Computed values

1. single Sc_Si defect 4.1 Å beneath the Si-terminated NbSi2(10-12) surface: rev-vdW-DF2 Sc height above the topmost atoms of the clean surface -4.04 angstrom, off-center displacement of Sc 0.11 angstrom, closest scandium–silicon contact distance 2.69 angstrom, closest scandium–niobium contact distance 2.80 angstrom, Bader charge on Sc 1.24 e, maximum host-atom displacement 0.32 angstrom